Relaxed structures from a DFT study of SiCl4 adsorbed on Si-terminated CoSi2(111) precovered with 5.4 Co per nm²

They can include metastable forms and reference structures, such as a clean host or a free molecule. Learned potentials proposed many of the starting structures, and made any amorphous part.

A slab (Cl4Co42Si73), relaxed in rev-vdW-DF2 with the first 54 atoms held:
119
Lattice="11.3475 0 0 -5.6737 9.8272 0 0 0 30" pbc="T T F"
Si 0 2.184 6
Si 3.783 2.184 6
Si 7.565 2.184 6
Si -1.891 5.46 6
Si 1.891 5.46 6
Si 5.674 5.46 6
Si -3.782 8.735 6
Si 0 8.735 6
Si 3.783 8.735 6
Co 1.891 1.092 6.772
Co 5.674 1.092 6.772
Co 9.456 1.092 6.772
Co 0 4.368 6.772
Co 3.783 4.368 6.772
Co 7.565 4.368 6.772
Co -1.891 7.643 6.772
Co 1.891 7.643 6.772
Co 5.674 7.643 6.772
Si 0 0 7.544
Si 3.783 0 7.544
Si 7.565 0 7.544
Si -1.891 3.276 7.544
Si 1.891 3.276 7.544
Si 5.674 3.276 7.544
Si -3.783 6.552 7.544
Si 0 6.552 7.544
Si 3.783 6.552 7.544
Si 1.891 1.092 9.088
Si 5.674 1.092 9.088
Si 9.456 1.092 9.088
Si 0 4.368 9.088
Si 3.783 4.368 9.088
Si 7.565 4.368 9.088
Si -1.891 7.643 9.088
Si 1.891 7.643 9.088
Si 5.674 7.643 9.088
Co 0 0 9.861
Co 3.783 0 9.861
Co 7.565 0 9.861
Co -1.891 3.276 9.861
Co 1.891 3.276 9.861
Co 5.674 3.276 9.861
Co -3.783 6.552 9.861
Co 0 6.552 9.861
Co 3.783 6.552 9.861
Si 0 2.184 10.633
Si 3.783 2.184 10.633
Si 7.565 2.184 10.633
Si -1.891 5.46 10.633
Si 1.891 5.46 10.633
Si 5.674 5.46 10.633
Si -3.782 8.735 10.633
Si 0 8.735 10.633
Si 3.783 8.735 10.633
Si -1.868 3.262 12.189
Si 1.915 3.253 12.172
Si 5.697 3.263 12.189
Si -3.76 6.538 12.189
Si 0.019 6.534 12.181
Si 3.811 6.535 12.181
Si -5.642 9.818 12.172
Si -1.874 9.817 12.173
Si 1.916 9.819 12.181
Co 1.913 5.428 12.933
Co 0.007 8.731 12.933
Co 3.821 8.732 12.933
Co 0.027 2.168 12.954
Co 3.797 2.167 12.955
Co 7.585 2.173 12.957
Co -1.872 5.447 12.957
Co 5.695 5.447 12.957
Co -3.761 8.731 12.955
Si 7.584 4.357 13.737
Si 1.909 7.633 13.697
Si 1.909 1.081 13.768
Si 5.702 1.087 13.752
Si 9.464 1.089 13.751
Si 0.006 4.362 13.751
Si 3.812 4.361 13.751
Si -1.873 7.621 13.752
Si 5.694 7.62 13.751
Si 0.05 2.155 15.185
Si 3.773 2.156 15.185
Si 1.913 5.472 15.178
Si 0.041 8.711 15.179
Si 3.783 8.71 15.178
Si -3.764 8.758 15.185
Si 7.586 2.145 15.27
Si -1.847 5.461 15.27
Si 5.672 5.46 15.271
Co 7.588 4.354 16.047
Co 1.915 7.63 15.995
Co 1.913 1.079 16.135
Co 5.695 1.056 16.077
Co 9.478 1.055 16.075
Co 0.043 4.367 16.075
Co 3.784 4.366 16.077
Co -1.85 7.643 16.076
Co 5.675 7.643 16.077
Si 7.587 0.018 16.799
Si 5.75 3.296 16.788
Si 9.423 3.295 16.788
Si -0.005 6.524 16.799
Si 3.831 6.524 16.799
Si 7.586 6.475 16.788
Si 1.913 3.275 17.124
Si -5.662 9.809 17.124
Si -1.854 9.806 17.128
Co -0.054 2.215 17.384
Co 3.88 2.212 17.384
Co -3.758 8.636 17.384
Co 1.914 5.495 17.48
Co 0.07 8.695 17.48
Co 3.763 8.698 17.48
Cl 1.913 5.679 19.831
Cl 0.221 8.607 19.831
Cl 3.603 8.607 19.831
Si 1.912 7.631 20.525
Cl 1.913 7.631 22.562

A slab (Cl4Co42Si73), relaxed in rev-vdW-DF2 with the first 54 atoms held:
119
Lattice="11.3475 0 0 -5.6737 9.8272 0 0 0 30" pbc="T T F"
Si 0 2.184 6
Si 3.783 2.184 6
Si 7.565 2.184 6
Si -1.891 5.46 6
Si 1.891 5.46 6
Si 5.674 5.46 6
Si -3.782 8.735 6
Si 0 8.735 6
Si 3.783 8.735 6
Co 1.891 1.092 6.772
Co 5.674 1.092 6.772
Co 9.456 1.092 6.772
Co 0 4.368 6.772
Co 3.783 4.368 6.772
Co 7.565 4.368 6.772
Co -1.891 7.643 6.772
Co 1.891 7.643 6.772
Co 5.674 7.643 6.772
Si 0 0 7.544
Si 3.783 0 7.544
Si 7.565 0 7.544
Si -1.891 3.276 7.544
Si 1.891 3.276 7.544
Si 5.674 3.276 7.544
Si -3.783 6.552 7.544
Si 0 6.552 7.544
Si 3.783 6.552 7.544
Si 1.891 1.092 9.088
Si 5.674 1.092 9.088
Si 9.456 1.092 9.088
Si 0 4.368 9.088
Si 3.783 4.368 9.088
Si 7.565 4.368 9.088
Si -1.891 7.643 9.088
Si 1.891 7.643 9.088
Si 5.674 7.643 9.088
Co 0 0 9.861
Co 3.783 0 9.861
Co 7.565 0 9.861
Co -1.891 3.276 9.861
Co 1.891 3.276 9.861
Co 5.674 3.276 9.861
Co -3.783 6.552 9.861
Co 0 6.552 9.861
Co 3.783 6.552 9.861
Si 0 2.184 10.633
Si 3.783 2.184 10.633
Si 7.565 2.184 10.633
Si -1.891 5.46 10.633
Si 1.891 5.46 10.633
Si 5.674 5.46 10.633
Si -3.782 8.735 10.633
Si 0 8.735 10.633
Si 3.783 8.735 10.633
Si -1.864 3.26 12.19
Si 1.919 3.251 12.172
Si 5.701 3.26 12.189
Si -3.755 6.536 12.189
Si 0.024 6.532 12.181
Si 3.815 6.533 12.181
Si -5.638 9.816 12.172
Si -1.87 9.815 12.174
Si 1.92 9.817 12.181
Co 1.917 5.426 12.934
Co 0.011 8.729 12.933
Co 3.825 8.73 12.934
Co 0.032 2.166 12.955
Co 3.801 2.165 12.955
Co 7.59 2.171 12.957
Co -1.868 5.445 12.957
Co 5.7 5.444 12.957
Co -3.756 8.729 12.955
Si 7.588 4.354 13.737
Si 1.914 7.63 13.698
Si 1.914 1.079 13.769
Si 5.707 1.085 13.752
Si 9.469 1.087 13.751
Si 0.011 4.36 13.751
Si 3.817 4.359 13.752
Si -1.868 7.619 13.752
Si 5.699 7.618 13.752
Si 0.057 2.151 15.185
Si 3.779 2.152 15.185
Si 1.92 5.468 15.179
Si 0.048 8.708 15.181
Si 3.79 8.707 15.179
Si -3.757 8.754 15.185
Si 7.593 2.141 15.271
Si -1.84 5.457 15.271
Si 5.679 5.457 15.271
Co 7.595 4.35 16.047
Co 1.922 7.626 15.997
Co 1.92 1.076 16.135
Co 5.702 1.052 16.077
Co 9.486 1.051 16.076
Co 0.051 4.363 16.076
Co 3.791 4.362 16.077
Co -1.842 7.639 16.077
Co 5.683 7.639 16.077
Si 7.594 0.015 16.801
Si 5.757 3.292 16.789
Si 9.43 3.291 16.788
Si 0.002 6.519 16.801
Si 3.839 6.519 16.8
Si 7.593 6.471 16.789
Si 1.921 3.272 17.125
Si -5.655 9.804 17.125
Si -1.846 9.801 17.129
Co -0.046 2.211 17.385
Co 3.887 2.208 17.384
Co -3.75 8.633 17.384
Co 1.922 5.492 17.482
Co 0.078 8.69 17.482
Co 3.77 8.693 17.482
Cl 1.924 5.674 19.833
Cl 0.234 8.601 19.835
Cl 3.613 8.601 19.833
Si 1.924 7.625 20.532
Cl 1.927 7.623 22.569

A slab (Cl4Co42Si73), relaxed in rev-vdW-DF2 with the first 54 atoms held:
119
Lattice="11.3475 0 0 -5.6737 9.8272 0 0 0 30" pbc="T T F"
Si 0 2.184 6
Si 3.783 2.184 6
Si 7.565 2.184 6
Si -1.891 5.46 6
Si 1.891 5.46 6
Si 5.674 5.46 6
Si -3.782 8.735 6
Si 0 8.735 6
Si 3.783 8.735 6
Co 1.891 1.092 6.772
Co 5.674 1.092 6.772
Co 9.456 1.092 6.772
Co 0 4.368 6.772
Co 3.783 4.368 6.772
Co 7.565 4.368 6.772
Co -1.891 7.643 6.772
Co 1.891 7.643 6.772
Co 5.674 7.643 6.772
Si 0 0 7.544
Si 3.783 0 7.544
Si 7.565 0 7.544
Si -1.891 3.276 7.544
Si 1.891 3.276 7.544
Si 5.674 3.276 7.544
Si -3.783 6.552 7.544
Si 0 6.552 7.544
Si 3.783 6.552 7.544
Si 1.891 1.092 9.088
Si 5.674 1.092 9.088
Si 9.456 1.092 9.088
Si 0 4.368 9.088
Si 3.783 4.368 9.088
Si 7.565 4.368 9.088
Si -1.891 7.643 9.088
Si 1.891 7.643 9.088
Si 5.674 7.643 9.088
Co 0 0 9.861
Co 3.783 0 9.861
Co 7.565 0 9.861
Co -1.891 3.276 9.861
Co 1.891 3.276 9.861
Co 5.674 3.276 9.861
Co -3.783 6.552 9.861
Co 0 6.552 9.861
Co 3.783 6.552 9.861
Si 0 2.184 10.633
Si 3.783 2.184 10.633
Si 7.565 2.184 10.633
Si -1.891 5.46 10.633
Si 1.891 5.46 10.633
Si 5.674 5.46 10.633
Si -3.782 8.735 10.633
Si 0 8.735 10.633
Si 3.783 8.735 10.633
Si -1.867 3.262 12.184
Si 1.911 3.257 12.175
Si 5.699 3.267 12.193
Si -3.762 6.535 12.193
Si 0.02 6.53 12.178
Si 3.808 6.537 12.178
Si -5.647 9.82 12.175
Si -1.876 9.819 12.179
Si 1.92 9.821 12.178
Co 1.913 5.432 12.936
Co 0.017 8.726 12.921
Co 3.817 8.731 12.936
Co 0.021 2.172 12.953
Co 3.794 2.177 12.958
Co 7.594 2.177 12.953
Co -1.87 5.438 12.953
Co 5.688 5.452 12.965
Co -3.77 8.73 12.958
Si 5.701 1.089 13.727
Si 7.579 4.36 13.746
Si -1.875 7.622 13.727
Si 1.908 7.634 13.707
Si 1.908 1.083 13.761
Si 9.463 1.089 13.76
Si 0.006 4.364 13.76
Si 3.812 4.36 13.762
Si 5.695 7.622 13.762
Si 0.026 2.169 15.181
Si 3.777 2.163 15.212
Si 1.91 5.478 15.165
Si 0.045 8.71 15.166
Si 3.776 8.711 15.165
Si -3.767 8.752 15.212
Si 7.594 2.151 15.266
Si -1.847 5.452 15.266
Si 5.67 5.462 15.286
Co 5.702 1.063 16.025
Co -1.852 7.634 16.025
Co 1.903 7.638 16.017
Co 1.896 1.09 16.101
Co 9.473 1.062 16.1
Co 0.035 4.369 16.1
Co 3.782 4.353 16.092
Co 7.583 4.358 16.059
Co 5.687 7.652 16.092
Si 5.738 3.279 16.78
Si 9.422 3.296 16.793
Si 3.847 6.515 16.85
Si 7.595 6.495 16.78
Si 7.565 0.043 16.852
Si -0.036 6.531 16.853
Si -1.865 9.813 16.862
Si 1.936 3.259 17.145
Si -5.637 9.798 17.145
Co -0.037 2.206 17.382
Co 1.904 5.492 17.394
Co 3.761 8.709 17.394
Co 3.889 2.178 17.489
Co -3.723 8.647 17.489
Co 0.036 8.715 17.473
Cl 3.904 1.903 19.841
Cl -3.477 8.772 19.841
Cl -0.091 8.789 19.833
Si -1.787 9.768 20.511
Cl -1.786 9.768 22.546

A slab (Cl4Co42Si73), relaxed in rev-vdW-DF2 with the first 54 atoms held:
119
Lattice="11.3475 0 0 -5.6737 9.8272 0 0 0 30" pbc="T T F"
Si 0 2.184 6
Si 3.783 2.184 6
Si 7.565 2.184 6
Si -1.891 5.46 6
Si 1.891 5.46 6
Si 5.674 5.46 6
Si -3.782 8.735 6
Si 0 8.735 6
Si 3.783 8.735 6
Co 1.891 1.092 6.772
Co 5.674 1.092 6.772
Co 9.456 1.092 6.772
Co 0 4.368 6.772
Co 3.783 4.368 6.772
Co 7.565 4.368 6.772
Co -1.891 7.643 6.772
Co 1.891 7.643 6.772
Co 5.674 7.643 6.772
Si 0 0 7.544
Si 3.783 0 7.544
Si 7.565 0 7.544
Si -1.891 3.276 7.544
Si 1.891 3.276 7.544
Si 5.674 3.276 7.544
Si -3.783 6.552 7.544
Si 0 6.552 7.544
Si 3.783 6.552 7.544
Si 1.891 1.092 9.088
Si 5.674 1.092 9.088
Si 9.456 1.092 9.088
Si 0 4.368 9.088
Si 3.783 4.368 9.088
Si 7.565 4.368 9.088
Si -1.891 7.643 9.088
Si 1.891 7.643 9.088
Si 5.674 7.643 9.088
Co 0 0 9.861
Co 3.783 0 9.861
Co 7.565 0 9.861
Co -1.891 3.276 9.861
Co 1.891 3.276 9.861
Co 5.674 3.276 9.861
Co -3.783 6.552 9.861
Co 0 6.552 9.861
Co 3.783 6.552 9.861
Si 0 2.184 10.633
Si 3.783 2.184 10.633
Si 7.565 2.184 10.633
Si -1.891 5.46 10.633
Si 1.891 5.46 10.633
Si 5.674 5.46 10.633
Si -3.782 8.735 10.633
Si 0 8.735 10.633
Si 3.783 8.735 10.633
Si -1.871 3.262 12.192
Si 1.915 3.254 12.179
Si 5.701 3.264 12.193
Si -3.758 6.541 12.184
Si 0.017 6.541 12.178
Si 3.815 6.542 12.178
Si -5.643 9.816 12.174
Si -1.875 9.817 12.174
Si 1.914 9.82 12.178
Co 1.914 5.444 12.923
Co 0.009 8.733 12.936
Co 3.816 8.735 12.936
Co 0.022 2.163 12.959
Co 3.802 2.164 12.958
Co 7.585 2.168 12.965
Co -1.877 5.455 12.951
Co 5.703 5.456 12.953
Co -3.761 8.725 12.954
Si 0.006 4.363 13.729
Si 3.813 4.362 13.728
Si 7.583 4.356 13.746
Si 1.909 7.635 13.707
Si 1.91 1.081 13.762
Si 5.7 1.091 13.763
Si 9.465 1.093 13.763
Si -1.872 7.622 13.76
Si 5.692 7.623 13.759
Si 0.043 2.157 15.212
Si 3.78 2.161 15.213
Si 1.914 5.481 15.166
Si -3.764 8.732 15.182
Si 0.044 8.71 15.165
Si 3.779 8.707 15.164
Si 7.586 2.145 15.283
Si -1.853 5.468 15.263
Si 5.681 5.469 15.266
Co 0.034 4.372 16.03
Co 3.794 4.372 16.029
Co 1.913 7.624 16.017
Co 1.913 1.065 16.104
Co 5.681 1.069 16.093
Co 9.491 1.065 16.094
Co 7.59 4.353 16.06
Co -1.852 7.636 16.099
Co 5.677 7.64 16.099
Si 5.73 3.299 16.78
Si 9.443 3.295 16.781
Si -0.01 6.501 16.849
Si 3.838 6.501 16.848
Si 7.584 6.479 16.791
Si 7.585 0.042 16.855
Si 1.916 3.268 16.866
Si 0.017 0.01 17.152
Si 3.813 0.012 17.156
Co -3.756 8.658 17.381
Co 0.054 8.698 17.392
Co 3.771 8.699 17.393
Co -0.025 2.243 17.489
Co 3.856 2.241 17.495
Co 1.915 5.46 17.471
Cl 0.198 2.414 19.846
Cl 3.61 2.416 19.849
Cl 1.904 5.338 19.835
Si 1.903 3.382 20.518
Cl 1.899 3.39 22.554

A slab (Cl4Co42Si73), relaxed in rev-vdW-DF2 with the first 54 atoms held:
119
Lattice="11.3475 0 0 -5.6737 9.8272 0 0 0 30" pbc="T T F"
Si 0 2.184 6
Si 3.783 2.184 6
Si 7.565 2.184 6
Si -1.891 5.46 6
Si 1.891 5.46 6
Si 5.674 5.46 6
Si -3.782 8.735 6
Si 0 8.735 6
Si 3.783 8.735 6
Co 1.891 1.092 6.772
Co 5.674 1.092 6.772
Co 9.456 1.092 6.772
Co 0 4.368 6.772
Co 3.783 4.368 6.772
Co 7.565 4.368 6.772
Co -1.891 7.643 6.772
Co 1.891 7.643 6.772
Co 5.674 7.643 6.772
Si 0 0 7.544
Si 3.783 0 7.544
Si 7.565 0 7.544
Si -1.891 3.276 7.544
Si 1.891 3.276 7.544
Si 5.674 3.276 7.544
Si -3.783 6.552 7.544
Si 0 6.552 7.544
Si 3.783 6.552 7.544
Si 1.891 1.092 9.088
Si 5.674 1.092 9.088
Si 9.456 1.092 9.088
Si 0 4.368 9.088
Si 3.783 4.368 9.088
Si 7.565 4.368 9.088
Si -1.891 7.643 9.088
Si 1.891 7.643 9.088
Si 5.674 7.643 9.088
Co 0 0 9.861
Co 3.783 0 9.861
Co 7.565 0 9.861
Co -1.891 3.276 9.861
Co 1.891 3.276 9.861
Co 5.674 3.276 9.861
Co -3.783 6.552 9.861
Co 0 6.552 9.861
Co 3.783 6.552 9.861
Si 0 2.184 10.633
Si 3.783 2.184 10.633
Si 7.565 2.184 10.633
Si -1.891 5.46 10.633
Si 1.891 5.46 10.633
Si 5.674 5.46 10.633
Si -3.782 8.735 10.633
Si 0 8.735 10.633
Si 3.783 8.735 10.633
Si -1.865 3.266 12.186
Si 1.912 3.257 12.174
Si 5.697 3.267 12.193
Si -3.76 6.54 12.19
Si 0.019 6.531 12.178
Si 3.807 6.538 12.178
Si -5.647 9.823 12.171
Si -1.876 9.821 12.177
Si 1.916 9.818 12.178
Co 1.912 5.434 12.934
Co 0.01 8.724 12.927
Co 3.818 8.732 12.936
Co 0.024 2.173 12.959
Co 3.793 2.176 12.96
Co 7.593 2.175 12.95
Co -1.871 5.447 12.957
Co 5.692 5.454 12.96
Co -3.768 8.735 12.954
Si 5.7 1.088 13.728
Si 7.581 4.359 13.737
Si -1.875 7.622 13.748
Si 1.906 7.636 13.708
Si 1.91 1.089 13.77
Si 9.465 1.091 13.758
Si 0.005 4.366 13.762
Si 3.812 4.361 13.756
Si 5.694 7.62 13.758
Si 0.035 2.171 15.191
Si 3.775 2.159 15.22
Si 1.907 5.481 15.162
Si 0.038 8.706 15.178
Si 3.779 8.709 15.164
Si -3.769 8.758 15.18
Si 7.591 2.148 15.262
Si -1.842 5.459 15.27
Si 5.668 5.463 15.275
Co 5.691 1.057 16.024
Co 7.585 4.358 16.046
Co 1.904 7.637 16.017
Co 1.904 1.102 16.124
Co 9.477 1.064 16.093
Co 0.034 4.375 16.102
Co 3.782 4.355 16.081
Co -1.849 7.633 16.068
Co 5.676 7.638 16.093
Si 5.742 3.283 16.748
Si 7.572 0.038 16.823
Si 9.419 3.297 16.787
Si 3.843 6.512 16.849
Si 7.59 6.478 16.79
Si -0.026 6.536 16.869
Si -1.858 9.825 16.974
Si -5.656 9.818 17.142
Si 1.94 3.256 17.157
Co -0.045 2.224 17.399
Co 1.909 5.486 17.392
Co -3.748 8.65 17.368
Co 3.759 8.705 17.397
Co 3.909 2.205 17.507
Co 0.057 8.721 17.49
Cl 7.347 1.935 19.899
Cl 3.988 2.031 19.855
Cl -0.057 8.877 19.861
Si 5.664 1.013 20.542
Cl 5.573 0.966 22.575
